{"compound": "KNi2AlO6", "space_group": "No. 193", "method": "r2SCAN+rVV10", "shear modulus [GPa]": 37, "Young's modulus [GPa]": 96}
{"compound": "K4ScCr2F12", "space_group": "No. 43", "method": "r2SCAN+U", "volume [Å³/atom]": 15.0}
{"compound": "MoCl2F", "space_group": "No. 12", "method": "r2SCAN+rVV10", "largest atomic moment [μB]": 1.27, "magnetisation [T]": 0.00, "lead of parallel spins over the best other order [meV per magnetic atom]": -265}
{"compound": "Hg7Ga11Ge7P25", "space_group": "No. 1", "method": "r²SCAN", "density [g/cm³]": 5.37, "energy above competing phases [meV/atom]": 24, "cohesive energy [eV/atom]": 3.14}